formula	symmetry	case	method	remark	formation energy (EF = Eg/2) [eV]
SnGeO4	I41md, No. 109	germanium antisite on the tin site, in the growth that favours it most	r2SCAN with HSE06 band edges	-	-0.07
Ag2CdSnSeS3	Cm, No. 8	nickel substituting for tin, in the growth that favours it most	r2SCAN+rVV10 with HSE06 band edges	further charges may be stable	1.77